Computed values

At the mBJ level, HfGeO<sub>4</sub> (Cmmm) shows a hole effective mass (harmonic mean over directions) of 1.957 m0.

According to rVV10, AlGaTe<sub>2</sub> (Cm) (-3% biaxial strain parallel to (001)) has a hole effective mass (harmonic mean over directions) of 0.249 m0, a strain energy E<sub>s</sub> of 14.61 meV atom⁻¹ and an average of the two in-plane principal stresses (tension taken as positive) of -2.575 GPa.

At the rVV10 level, C<sub>22</sub>H<sub>18</sub>O<sub>2</sub> (P-1) (external pressure of 1 GPa) (remark: doubtful) shows a hole effective mass (harmonic mean over directions) of 3.373 m0.

At the r2SCAN+rVV10 level, C<sub>3</sub>H<sub>3</sub>BrN<sub>2</sub>S<sub>3</sub> (P2<sub>1</sub>/m) shows a hole effective mass (harmonic mean over directions) of 2.364 m0.